Computed values

Task: estimate the perturbation theory (r²SCAN) result for GeSSeSn (P21/m).
Answer: electronic permittivity, as AMSET was given it 12.8